At the r²SCAN+rVV10 level, ScKTe2 [R-3m] shows a magnetic moment of 0.0 μ_B/atom.